Calculated properties

amorphous multicomponent oxide with In, Ga and Zn cations in a mole ratio of 3:2:1, Ga atom (bonded to 5 O at 1.82 to 2.05 Å), defect-free, quenched sample 7 by r²SCAN (remark: such values missed their lab check; a learned potential made the glass) -> C_Q (e²qQ/h) of ⁷¹Ga 10.9 MHz, quadrupolar asymmetry 0.87
Si(110), with one H on each top Si atom, etch step (*Si)(*SiH)2Si• + PF5(g) → (*Si)(*SiH)2SiF + PF4(g) (the dangling bond taking F from PF5), 1.25 nm² cell by RPBE//r²SCAN+rVV10 (remark: not checked against measurements) -> ΔE_ads prior to reaction (< 0 when bound) 0.38 eV, reaction energy ΔEr (free reactants → free products) -0.43 eV, energy of reaction from infinitely separated reactants to surface-bound products prior to desorption -0.33 eV, energy required to desorb the volatile reaction product -0.10 eV
Ti2AlC (space group P63/mmc), MAX-phase structure, in shear on (10-10) along [-12-10], other stresses relaxed by r²SCAN (remark: not checked against measurements) -> critical engineering shear strain at the stress peak 21 %
tetragonal P42/nmc phase of Hf0.5Zr0.5O2 with selenium on 1.56% of the anion sites, stress-free, one quasi-random Hf16Zr16O63Se cell by PBEsol (remark: the same calculation in r2SCAN+rVV10 missed its lab check; the tetragonal cell is distorted, and is tetragonal only on average) -> E − E_Pca2_1 51.3 meV per formula unit